DFT results

At the LDA level, monoclinic GeSi (space group No. 8) (uniaxially strained by +3% along [100]) shows an a-axis lattice constant of 14.91 angstrom, a lattice parameter b of 3.872 angstrom, a length of lattice vector c of 9.199 angstrom, a ρ of 3.934 g/cm³, a mean nearest-neighbour distance of 2.375 angstrom and a shortest center-to-vertex distance in the Si coordination polyhedron of 2.331 angstrom. According to PBEsol, rock-salt NbC (space group Fm-3m) has an a-axis lattice constant of 4.448 angstrom, a ρ of 7.918 g/cm³, a mean nearest-neighbour distance of 2.224 angstrom, a shortest center-to-vertex distance in the Nb coordination polyhedron of 2.224 angstrom and a d_max from Nb to its first coordination shell of 2.224 angstrom. Measurements on it find a = 4.47 Å (fcc, 298 K) and a density of 7.84 g/cm³ (fcc, from lattice parameter). At the PBE+D3(BJ) level, rhombohedral Bi2I2P2Sn (space group No. 160) (P = 6 GPa) shows an a-axis lattice constant of 3.788 angstrom, a length of lattice vector c of 43.01 angstrom, a ρ of 7.947 g/cm³, a mean nearest-neighbour distance of 2.849 angstrom, a shortest center-to-vertex distance in the Bi coordination polyhedron of 2.652 angstrom and a d_max from Bi to its first coordination shell of 3.296 angstrom. According to PBE+D3(BJ), trigonal ClPZr (space group No. 156) has an a-axis lattice constant of 3.656 angstrom, a length of lattice vector c of 5.899 angstrom, a ρ of 3.833 g/cm³, a mean nearest-neighbour distance of 2.572 angstrom, a shortest center-to-vertex distance in the Cl coordination polyhedron of 2.712 angstrom and a d_max from Cl to its first coordination shell of 2.712 angstrom. According to PBE, GeSiO4 (space group P21) has an a-axis lattice constant of 5.045 angstrom, a lattice parameter b of 8.525 angstrom, a length of lattice vector c of 5.157 angstrom, a ρ of 2.828 g/cm³, a mean nearest-neighbour distance of 1.646 angstrom and a cell angle beta (conventional cell) of 119.3 °. According to PBEsol, monoclinic GaInN4ScY (space group No. 10) (uniaxially strained by +0.8% along [100]) has an a-axis lattice constant of 5.690 angstrom, a lattice parameter b of 3.201 angstrom, a length of lattice vector c of 5.668 angstrom, a ρ of 6.415 g/cm³, a mean nearest-neighbour distance of 2.210 angstrom and a shortest center-to-vertex distance in the In coordination polyhedron of 2.240 angstrom. At the PBE level, tetragonal Cu6GaPt (space group No. 123) shows an a-axis lattice constant of 3.761 angstrom, a length of lattice vector c of 7.317 angstrom, a ρ of 10.37 g/cm³, a mean nearest-neighbour distance of 2.615 angstrom, a shortest center-to-vertex distance in the Pt coordination polyhedron of 2.640 angstrom and a d_max from Pt to its first coordination shell of 2.659 angstrom. According to PBE+D3(BJ), orthorhombic Mo3S8W (space group No. 44) (uniaxially strained by +1.5% along [001]) has an a-axis lattice constant of 3.140 angstrom, a lattice parameter b of 24.12 angstrom, a length of lattice vector c of 5.538 angstrom, a ρ of 5.767 g/cm³, a mean nearest-neighbour distance of 2.401 angstrom and a shortest center-to-vertex distance in the S coordination polyhedron of 2.399 angstrom.